| Crystal | Space group | Case | Functional | Remark | Electron affinity [eV] |
|---|---|---|---|---|---|
| Na2ZnPH | P21/m | (100) surface, 17.9 Å film | LDA | - | 0.72 |
| trigonal SnGe<sub>2</sub>Te<sub>3</sub> | P3m1, No. 156 | nanosheet, 1-layer slab | TASK | doubtful | 3.13 |
| monoclinic Rb<sub>2</sub>Se<sub>5</sub>(010) | C2/m, No. 12 | 8.5 Å thick | MGGAC | - | 2.89 |
| triclinic Tl<sub>4</sub>HgS<sub>2</sub>(100) | P-1, No. 2 | 7.8 Å thick | PBEsol | - | 3.62 |
| triclinic ScSeS(100) | P-1, No. 2 | 7.4 Å thick | r2SCAN | - | 3.90 |
| trigonal HgB<sub>2</sub>C<sub>8</sub>N<sub>8</sub> | P-3m1, No. 164 | nanosheet, 2 monolayers | LDA | - | 5.35 |
| orthorhombic GaHg<sub>2</sub>CsSe<sub>4</sub>(001) | I222, No. 23 | 13.7 Å thick | HSE06 | - | 3.61 |
| orthorhombic CdMgSSe(010) | Pmc2<sub>1</sub>, No. 26 | 7.2 Å thick | PBEsol+D3 | - | 3.93 |
| indium gallium aluminum telluride (In₂GaAlTe₄) | I-42m, No. 121 | (100) surface plane, 12.4 Å film | N12 | - | 4.54 |
| thortveitite-type Sc<sub>2</sub>Ge<sub>2</sub>O<sub>7</sub>(110) | - | 10.3 Å thick | TM | - | 3.41 |
| monoclinic Mo<sub>3</sub>WSe<sub>4</sub>Te<sub>4</sub> | Cm, No. 8 | nanosheet, 3 monolayers | HLE16 | doubtful | 6.67 |
| CsAsF4 | C2 | (100) surface, 19.0 Å film | BLYP | - | 1.86 |
| tetragonal ZnSrCl<sub>4</sub>(001) | I4<sub>1</sub>/a, No. 88 | 10.7 Å thick | SG4 | - | 3.03 |
| RbMgAgTe2 | - | (100) film, about 9 Å thick | LDA+SOC | - | 3.11 |
| BSe | P-3m1 | sheet, 1 layer | r²SCAN+D3(BJ) | - | 2.61 |
| monoclinic Zn<sub>2</sub>Pd<sub>3</sub>O<sub>8</sub>(110) | C2/m, No. 12 | 10.0 Å thick | r2SCAN | - | 6.34 |
| monoclinic AgRbS<sub>3</sub>(001) | C2/c, No. 15 | 7.0 Å thick | r2SCAN | - | 2.96 |
| monoclinic CdGeO<sub>3</sub>(001) | C2/c, No. 15 | 7.9 Å thick | LDA | - | 5.89 |
| trigonal CaCsSbBr<sub>6</sub>(11-20) | P312, No. 149 | 11.0 Å thick | PBEsol | - | 3.92 |
| trigonal MgRbSbBr<sub>6</sub>(11-20) | P312, No. 149 | 7.1 Å thick | PBEsol+D3 | - | 3.70 |
| monoclinic Ba<sub>2</sub>SiO<sub>2</sub>S<sub>2</sub>(010) | P2<sub>1</sub>/m, No. 11 | 12.1 Å thick | HSE06 | - | 1.56 |
| orthorhombic MnCaOS(100) | Cmc2<sub>1</sub>, No. 36 | 5.6 Å thick | r2SCAN | not the ground state | 2.65 |
| CdAlSbSe | R3m | (11-20) surface, 19.5 Å film | HSE06 | - | 3.91 |
| orthorhombic Ga<sub>4</sub>Se<sub>3</sub>S | Pmc2<sub>1</sub>, No. 26 | nanosheet, 2 monolayers | LDA | doubtful | 4.35 |